DFT results

compound  case  theory  remark  ionisation energy [eV]
ordered MoS₀.₅Se₁.₅  two-dimensional (2D) nanosheet, uniaxial strain εyy = +1%, y in-plane and ⊥ shortest lattice vector  DFT (PBE)  doubtful  5.36
AsSSbTe₂  two-dimensional (2D) nanosheet, +3.2% in-plane biaxial strain  DFT-LDA  doubtful  6.12
InS  sheet  r2SCAN+D4  -  6.63
SnSe₂ (tin diselenide)  two-dimensional (2D) nanosheet  r2SCAN meta-GGA  -  6.36
Mo2SeTe3  sheet, -0.5% uniaxial strain in its plane, at right angles to a shortest lattice vector  optB88-vdW  doubtful  5.04
WS₂ (tungsten disulfide)  two-dimensional (2D) nanosheet, -1% in-plane biaxial strain  DFT (PBEsol)  -  5.66
GaSe  sheet  DFT-LDA  -  5.94
BiSbSnTe₄  two-dimensional (2D) nanosheet, -3% in-plane biaxial strain  WC  -  4.61
PtSSe₅Sn₂  two-dimensional (2D) nanosheet  PBE0@PBE  doubtful  6.57
AsSe₃Sn  two-dimensional (2D) nanosheet  DFT (PBEsol)  -  5.14
ordered MoS₁.₅Se₀.₅  two-dimensional (2D) nanosheet  r2SCAN meta-GGA  doubtful  6.14
GeSSe  two-dimensional (2D) nanosheet, -0.8% in-plane biaxial strain  DFT (PBE)  doubtful  5.70
ordered In₀.₅Ga₀.₅S₀.₅Se₀.₅  two-dimensional (2D) nanosheet, -0.5% in-plane biaxial strain  r2SCAN meta-GGA  -  6.24
As₂GeSTe₃  two-dimensional (2D) nanosheet  DFT (PBE)  doubtful  4.38
GaIn₅Se₄Te₂  two-dimensional (2D) nanosheet, +3% in-plane biaxial strain  revPBE  doubtful  5.44
Br₂N₂NbSc  two-dimensional (2D) nanosheet  DFT (PBE)  doubtful  6.88
GeSb₂SeTe₃  two-dimensional (2D) nanosheet, uniaxially strained by +1% along a shortest lattice vector  DFT (PBEsol)  doubtful  4.99
CoCrS2Br2  sheet  r2SCAN meta-GGA  -  5.98
AlS (aluminum monosulfide)  two-dimensional (2D) nanosheet, same cell size and shape as GaS  SCAN  -  6.29
WSTe  sheet  rev-vdW-DF2  doubtful  5.85
ordered W₀.₅Mo₀.₅STe  two-dimensional (2D) nanosheet, +4.8% in-plane biaxial strain  rev-vdW-DF2  -  5.12
ClScTe  two-dimensional (2D) nanosheet, uniaxially strained by -2% along a shortest lattice vector  PW91  -  7.03
ordered W₀.₅Mo₀.₅Se₂  two-dimensional (2D) nanosheet, same cell size and shape as WMoS₄  DFT-LDA  -  5.31
ordered TiS₀.₅Se₁.₅  two-dimensional (2D) nanosheet  DFT (PBE)  -  6.00
Bi2SeTe2  sheet  HSEsol  doubtful  5.89
MoSe2  sheet, -1.2% uniaxial strain in its plane, at right angles to a shortest lattice vector  DFT (PBE)  -  5.28
BiInSeTe₂  two-dimensional (2D) nanosheet  DFT (PBEsol)  doubtful  5.08
Bi3SbSe6  sheet, +2% uniaxial strain in its plane, at right angles to a shortest lattice vector, other dimensions held  rSCAN  doubtful  6.02
ordered MoSe₁.₇₅S₀.₂₅  two-dimensional (2D) nanosheet  DFT (PBE)  doubtful  5.45
GeTaVS6  sheet  DFT (PBEsol)  -  5.61
InTe (indium monotelluride)  two-dimensional (2D) nanosheet, same cell size and shape as InSe  DFT (PBEsol)  -  4.81
ordered HfS₁.₅Se₀.₅  two-dimensional (2D) nanosheet, uniaxial strain εyy = +3%, y in-plane and ⊥ shortest lattice vector  r2SCAN meta-GGA  -  6.33